DFT results

CuInSe2 (space group P4/m, tetragonal) by r2SCAN+rVV10 => bulk modulus B 34 GPa; vs measured: CuInSe2 (chalcopyrite, I-42d): bulk modulus = 53.6 GPa
Zn2Ni(BF4)2F6 (space group R-3) by r2SCAN+rVV10 => average volume per atom 11.0 Å3/atom
Ti2Ge (space group P63/mmc) by r2SCAN => average volume per atom 15.6 Å3/atom
Mg2Ta2Mo3N8 (space group Cmcm, orthorhombic) by r2SCAN => formation energy per atom -1.03 eV atom⁻¹
AgBiS2 (space group P3_121, trigonal) by r2SCAN+rVV10 => formation energy per atom -0.33 eV atom⁻¹; vs measured: AgBiS2 (phase not stated): formation enthalpy = -118.6 kJ/mol (298 K, EMF)
Ca9Lu2O12 (10-1) (space group C2/m, monoclinic) by r2SCAN => surface energy γ 0.86 J/m²
Fe2Co3NiCuTe (0001) (space group R-3m, rhombohedral) by r2SCAN => surface energy γ 0.06 J/m²
Zn3Be8GaTe12 (space group P1, triclinic), NSP calculation by r2SCANh => theoretical E_gap 1.12 eV
Nb13O33 (space group C2) by r2SCAN => formation energy per atom -2.83 eV atom⁻¹
TlHf2GeTe2 (space group P6_3/mmc, hexagonal) by r2SCAN+rVV10 => bulk modulus B 59 GPa
CaIn2S4 (space group Cccm) by r2SCAN+rVV10 => formation energy per atom -1.22 eV atom⁻¹
(NH4)6Tl3Mg8RuF27 (space group R3), no spin by HSE06 => theoretical direct band gap 4.24 eV, D_calc 4.10 g cm⁻³
Na3VO4 (space group Pmn2_1, orthorhombic) by r2SCAN => average volume per atom 14.6 Å3/atom
Ba6Cd2As2S5 (space group R-3m, rhombohedral) by r2SCAN+rVV10 => D_calc 4.88 g cm⁻³, energy relative to competing phases 1 meV atom⁻¹, E_coh 4.40 eV atom⁻¹
Si3C5 (space group P-43m, cubic) by HSE06 => theoretical direct band gap 2.35 eV
Sc4Co7Ge6 (space group Im-3m, cubic) by r2SCAN => formation energy per atom -0.54 eV atom⁻¹